triclinic SiTeS (P1̄, #2) / r²SCAN+rVV10 / formation enthalpy: -0.4 eV per atom
TiSiO4 (F-43m) / HSE06 / formation enthalpy: -3.0 eV per atom